crystal	system	method	remark	result
amorphous InGaO_x (In/Ga = 3/1)	Ga atom (bonded to 4 O; 3.61 Å from the defect) at an O vacancy (charge 0; the missing O was bonded to 3 In; nearest metals In at 1.6 Å, In at 1.8 Å, In at 2.3 Å, Ga at 3.6 Å and In at 3.8 Å)	HSE06 on r2SCAN geometries	such values missed their lab check; a learned potential made the glass	nuclear quadrupole coupling constant C_Q of ⁷¹Ga -9.7 MHz
amorphous In-Ga oxide (In:Ga = 1:5)	O atom (bonded to 3 Ga; 3.91 Å from the defect) at an O vacancy (charge 0; the missing O was bonded to 3 Ga; nearest metals Ga at 1.5 Å, Ga at 1.8 Å, Ga at 2.4 Å, Ga at 2.9 Å and In at 3.6 Å)	HSE06 on r2SCAN geometries	such values missed their lab check; a learned potential made the glass	¹⁷O quadrupolar coupling constant C_Q 4.18 MHz
gaseous TiCl3(hmds)	name: (bis(trimethylsilyl)amido)trichlorotitanium	ωB97M-V//ωB97X-D3(BJ)	-	ΔE_relax (cation, neutral geometry → cation geometry) -0.60 eV; anion energy change on optimisation from the neutral molecule's geometry -0.72 eV
P-4m2 phase of Si₃Ge with gallium substituted for 0.521% of its silicon atoms (1.9×10²⁰ dopants per cm³)	ordered alloy, neutral dopants (periodic supercell), site neighbored by 2 Si and 2 Ge, pristine r2SCAN lattice, site symmetry mm2, spin-orbit coupling excluded	r²SCAN	not checked against measurements; another form is close in energy, and other methods may prefer it	hole Fermi energy E_v − E_F of the undoped host at equal hole density in the rigid-band approximation 0.124 eV; D(E_F) for rigid bands of the pure host at matched hole density 2.6e+21 per eV per cm³